{"compound": "MgCd2Zn3O6", "space_group": "P3m1", "method": "DFT (PBE)", "formation enthalpy [eV atom⁻¹]": -1.46}
{"compound": "Ga2Sc2Mg", "space_group": "P4/mbm", "method": "r²SCAN+rVV10", "average DOS within approximately ±0.2 eV of the Fermi level [states/eV per atom]": 0.626}
{"compound": "Sb2S3", "space_group": "R-3m", "method": "PBE+D3(BJ)", "cell parameter a [Å]": 3.879, "c lattice constant [Å]": 27.20}
{"compound": "MgSiO3(100) slab", "space_group": "C2/m", "system": "film thickness 6.3 Å", "method": "DFT (PBEsol)", "remark": "doubtful: it includes the strain energy of another functional's geometry", "specific surface energy [J/m^2]": 0.26}
{"compound": "WNbO4(100) slab", "space_group": "P-421m", "system": "film thickness 9.9 Å", "method": "DFT (r2SCAN)", "ionization energy [eV]": 5.21}
{"compound": "PtCoTi2Si2(010) slab", "space_group": "P21/m", "system": "film thickness 3.7 Å", "method": "DFT (PBEsol)", "specific surface energy [J/m^2]": 2.43}
{"compound": "GaAlS3", "space_group": "C2/m", "system": "(001) surface, 13.5 Å film", "method": "HSE06@PBE", "calculated bandgap energy [eV]": 2.65}
{"compound": "TaPbS2", "space_group": "P63/mmc", "method": "DFT (PBE)", "remark": "doubtful", "average DOS within approximately ±0.2 eV of the Fermi level [states/eV per atom]": 0.386}
{"compound": "NbMoS4", "space_group": "Cm", "system": "Ta substituting for Nb, 16.7% Ta", "method": "r²SCAN+D3(BJ)", "cell parameter a [Å]": 12.18, "b [Å]": 3.262, "c lattice constant [Å]": 5.653, "average distance from the dopant site to its 6 nearest neighbors [Å]": 2.443, "change in cell volume per atom [%]": 0.070}
{"compound": "Sn4C3Ge", "space_group": "R3m", "system": "neutral Sn_Ge, 32-atom simulation cell, with respect to the elemental phases", "method": "DFT (r2SCAN)", "defect formation enthalpy ΔHf [eV]": 1.09}
{"compound": "CuNb", "space_group": "P63/mmc", "method": "PET-OMat-S (machine-learned potential)", "formation enthalpy [eV atom⁻¹]": 0.58}
{"compound": "CdI2-type HfS2", "system": "2D form, 1L", "method": "HSE06@PBE", "EA [eV]": 4.70}
{"compound": "Zn5CdTe2SSe3", "space_group": "Cm", "method": "DFT (PBE)", "remark": "doubtful: it includes the strain energy of another functional's geometry", "ΔE_mix vs. Cm CdZn5S3Se3 and Cm CdZn5Te3Se3 [meV/atom]": 7.340}
{"compound": "CuSnO2", "space_group": "P4mm", "method": "PBE+D3(BJ)", "remark": "doubtful", "c lattice constant [Å]": 4.060, "average layer-to-layer distance [Å]": 4.060}
{"compound": "beta-Sn3N4(0001) slab", "system": "film thickness 6.9 Å", "method": "DFT (PBEsol)", "EA [eV]": 5.56}
{"compound": "Fe", "space_group": "Fm-3m", "system": "(001) surface, 13.6 Å film", "method": "DFT (PBE)", "remark": "doubtful", "net magnetization [μB per atom]": 1.21}
{"compound": "Zn3SiGe2N6", "space_group": "C2/m", "system": "neutral V_Zn (site 2 of 2), 36-atom simulation cell", "method": "DFT (PBEsol)", "remark": "doubtful", "M_tot per cell [Bohr magnetons]": 0.010}
{"compound": "VNbTi2O8", "space_group": "C222", "method": "r²SCAN+rVV10", "remark": "doubtful: it includes the strain energy of another functional's geometry", "ΔE_mix vs. P21 TiVO4 and P21 TiNbO4 [meV/atom]": -54.87}
{"compound": "6H-CdI2", "space_group": "P-3m1", "system": "2D form, 4L", "method": "PBE+D3(BJ)", "ionization energy [eV]": 6.23}
{"compound": "Al3Mg6BS12", "space_group": "Pm", "method": "DFT (PBE)", "formation enthalpy [eV atom⁻¹]": -1.17}
{"compound": "1T-SnSe2", "space_group": "P-3m1", "system": "2D form, 2L", "method": "DFT (r2SCAN)", "direction-averaged hole mass mh (harmonic mean) [m_0]": 0.336}
{"compound": "ordered In0.5Ga0.5Se", "space_group": "Pm", "system": "2D form, 1L", "method": "HSE06@PBE", "calculated direct band gap [eV]": 2.561}
{"compound": "B1 BaTe(110) slab", "system": "film thickness 10.0 Å", "method": "DFT (PBE)", "EA [eV]": 2.46, "expt.": "BaTe (cubic, Fm-3m): electron affinity 1.43 eV (298 K)"}
{"compound": "Hf3Ge2", "space_group": "P4/mbm", "system": "(100) surface, 7.1 Å film", "method": "rVV10", "remark": "doubtful: it includes the strain energy of another functional's geometry", "specific surface energy [J/m^2]": 2.21}